{"formula": "Al₂Si₂O₇(010)", "sg": "P2₁/c", "case": "d_slab = 14.0 Å", "xc": "N12-SX", "remark": "doubtful: it includes the strain energy of another functional's geometry", "surface energy per unit area [J/m²]": 1.2}
{"formula": "Sn4SeTe3", "sg": "P2/c", "case": "(110) surface, 11.1 Å film", "xc": "r2SCAN", "remark": "doubtful: it includes the strain energy of another functional's geometry", "surface energy per unit area [J/m²]": 0.2}
{"formula": "CsK2Sb", "sg": "Fm-3m", "case": "(110) surface, 6.0 Å film", "xc": "LAK", "remark": "doubtful: it includes the strain energy of another functional's geometry", "surface energy per unit area [J/m²]": 0.2}
{"formula": "Fr5Br4I", "sg": "Immm", "case": "(100) surface, 10.5 Å film", "xc": "r2SCAN", "surface energy per unit area [J/m²]": 0.2}
{"formula": "ScAsTe(100)", "sg": "P4/nmm", "case": "d_slab = 9.7 Å", "xc": "PET-MAD-S 1.6 (machine-learned potential)", "surface energy per unit area [J/m²]": 0.9}
{"formula": "ScCuGa2", "sg": "Cmcm", "case": "(010) surface, 9.6 Å film", "xc": "HSE06", "remark": "doubtful: it includes the strain energy of another functional's geometry", "surface energy per unit area [J/m²]": 1.3}
{"formula": "Cs₂YbCl₄(100)", "sg": "I4/mmm", "case": "d_slab = 10.6 Å", "xc": "MACE-MPA-0 (machine-learned potential)", "surface energy per unit area [J/m²]": 0.2}
{"formula": "Y₂ScRh₃(100)", "sg": "Cmmm", "case": "d_slab = 9.4 Å", "xc": "vdW-DF3-opt1", "remark": "doubtful: it includes the strain energy of another functional's geometry", "surface energy per unit area [J/m²]": 1.6}
{"formula": "ordered Zr₀.₅Ti₀.₅Mn₂(101̄0)", "sg": "P3̄m1", "case": "d_slab = 8.3 Å", "xc": "CHGNet 0.3.0 (machine-learned potential)", "surface energy per unit area [J/m²]": 1.8}
{"formula": "TiV₅(100)", "sg": "Cmmm", "case": "d_slab = 6.5 Å", "xc": "HSE03", "remark": "doubtful: it includes the strain energy of another functional's geometry", "surface energy per unit area [J/m²]": 2.5}
{"formula": "Ni₄ZnO₅(001)", "sg": "Immm", "case": "d_slab = 7.3 Å", "xc": "r2SCAN", "remark": "not the ground state", "surface energy per unit area [J/m²]": 2.0}
{"formula": "SrOs₂O₆(101̄1)", "sg": "P3̄1m", "case": "d_slab = 13.6 Å", "xc": "MACE-MPA-0+D3(BJ) (machine-learned potential)", "surface energy per unit area [J/m²]": 1.0}
{"formula": "TiNiSi-type TiPtGe(010)", "case": "d_slab = 5.8 Å", "xc": "HSE06", "remark": "doubtful: it includes the strain energy of another functional's geometry", "surface energy per unit area [J/m²]": 2.2}
{"formula": "Be₂ZnTe₃(010)", "sg": "Cc", "case": "d_slab = 18.3 Å", "xc": "MACE-MPA-0 (machine-learned potential)", "surface energy per unit area [J/m²]": 0.3}
{"formula": "MgB₂S₄(101)", "sg": "I4/m", "case": "d_slab = 12.3 Å", "xc": "MACE-MPA-0 (machine-learned potential)", "surface energy per unit area [J/m²]": 0.3}
{"formula": "Mn₂Fe(001)", "sg": "C2/c", "case": "d_slab = 3.9 Å", "xc": "MEAM (force field)", "surface energy per unit area [J/m²]": 1.5}
{"formula": "Nb8In", "sg": "I4/mmm", "case": "(100) surface, 9.8 Å film", "xc": "PBEsol", "surface energy per unit area [J/m²]": 2.7}
{"formula": "Pb2CdS3", "sg": "Imm2", "case": "(100) surface, 10.6 Å film", "xc": "SCAN+rVV10", "remark": "doubtful: it includes the strain energy of another functional's geometry", "surface energy per unit area [J/m²]": 0.6}
{"formula": "Ba₅Ga(110)", "sg": "P4/mmm", "case": "d_slab = 5.8 Å", "xc": "r2SCAN", "surface energy per unit area [J/m²]": 0.3}
{"formula": "Sc4Ru3Si", "sg": "P4/mmm", "case": "(110) surface, 4.6 Å film", "xc": "SG4", "remark": "doubtful: it includes the strain energy of another functional's geometry", "surface energy per unit area [J/m²]": 2.0}
{"formula": "SrTiSn3", "sg": "P63/mmc", "case": "(11-20) surface, 10.4 Å film", "xc": "HISS", "remark": "doubtful: it includes the strain energy of another functional's geometry", "surface energy per unit area [J/m²]": 1.1}
{"formula": "HfCuZn(112̄0)", "sg": "P6̄m2", "case": "d_slab = 12.8 Å", "xc": "r2SCAN", "surface energy per unit area [J/m²]": 2.0}
{"formula": "ordered Cs₀.₅Rb₀.₅SbS₂(100)", "sg": "C2", "case": "d_slab = 11.8 Å", "xc": "PBEsol", "surface energy per unit area [J/m²]": 0.2}
{"formula": "Mn₄AlSnC₂(112̄0)", "sg": "P6̄m2", "case": "d_slab = 4.4 Å", "xc": "r2SCAN", "remark": "not the ground state; doubtful", "surface energy per unit area [J/m²]": 1.5}
{"formula": "MgZnSi2O6", "sg": "C2/c", "case": "(001) surface, 9.9 Å film", "xc": "r2SCAN", "surface energy per unit area [J/m²]": 1.4}
{"formula": "Hf₂AlSi₂(100)", "sg": "Immm", "case": "d_slab = 7.7 Å", "xc": "r²SCAN+rVV10+SOC", "surface energy per unit area [J/m²]": 2.1}
{"formula": "NbRh(110)", "sg": "Pmma", "case": "d_slab = 3.7 Å", "xc": "r²SCAN+rVV10", "remark": "doubtful: it includes the strain energy of another functional's geometry", "surface energy per unit area [J/m²]": 2.7}
{"formula": "VGaO₂(112̄0)", "sg": "R3̄m", "case": "d_slab = 8.3 Å", "xc": "r2SCAN", "surface energy per unit area [J/m²]": 0.9}
{"formula": "Ba₂Pt₆GeAs(112̄0)", "sg": "R3̄m", "case": "d_slab = 6.7 Å", "xc": "HSE06", "remark": "doubtful: it includes the strain energy of another functional's geometry", "surface energy per unit area [J/m²]": 0.9}
{"formula": "Sc₆S₅(110)", "sg": "C2/m", "case": "d_slab = 15.5 Å", "xc": "PET-OMAD-S (machine-learned potential)", "surface energy per unit area [J/m²]": 1.1}
{"formula": "LaAuAs", "sg": "P63/mmc", "case": "(11-20) surface, 4.4 Å film", "xc": "N12", "remark": "doubtful: it includes the strain energy of another functional's geometry", "surface energy per unit area [J/m²]": 0.8}
{"formula": "AcHO₂(100)", "sg": "P2₁", "case": "d_slab = 4.2 Å", "xc": "HSE06", "surface energy per unit area [J/m²]": 0.5}